Calculated properties

Calculations on the dissociation of Si(CH3)2(OC(CF3)(CHC(CF3)(O)))* into Si(CH3)(OC(CF3)(CHC(CF3)(O)))* and CH3* on Ru(0001) with harmonic transition-state theory on rev-vdW-DF2 (remark: this method missed its lab check on barriers) yield a log10 k_f(200 °C) in s⁻¹ of 10.5, a log10 k_f(300 °C) in s⁻¹ of 10.9, a log10 k_f(400 °C) in s⁻¹ of 11.2 and a log₁₀(k_−1/s⁻¹), reverse step, per site with θ = 1 for each reacting adsorbate, T = 300 °C of 5.8. Calculations on the reaction Mo(C6H6)* + O* → Mo(cyclo[CCHCHCHCHCH])* + OH* on Mo(110) with harmonic transition-state theory on RPBE//rev-vdW-DF2 yield a log10 of the forward rate constant in s⁻¹ at 200 °C, per site at unit coverages of -3.3, a log10 of the forward rate constant in s⁻¹ at 300 °C, per site at unit coverages of -0.5, a log10 of the forward rate constant in s⁻¹ at 400 °C, per site at unit coverages of 1.5 and a log₁₀(k_−1/s⁻¹), reverse step, per site with θ = 1 for each reacting adsorbate, T = 300 °C of 5.9.